Simulation summary

Calculations on Zr2RhAl3 in R-3m with r²SCAN yield a ħω_p of 3.59 eV, a Fermi velocity v_F (rms) of 3.49 ×10⁵ m/s, a ρ_0 × λ of 14.6 ×10⁻¹⁶ Ω m², a minimum plasma frequency of 3.19 eV, a maximum plasma energy ħω_p of 4.28 eV and a product of bulk resistivity and mean free path (ρ_0λ) along the optimal axis of 10.7 ×10⁻¹⁶ Ω m². With r²SCAN, we obtain for hexagonal Hf6WBi2 in P-62m a V_zz(W) of 27.1 ×10²¹ V/m², an asymmetry parameter of the electric field gradient at W of 0.00, a V_zz(Bi) of -2.60 ×10²¹ V/m², an asymmetry parameter of the electric field gradient at Bi of 0.00, a magnitude of the Bi quadrupole coupling constant of 26.5 MHz and a highest pure quadrupole resonance frequency of bismuth of 4.42 MHz.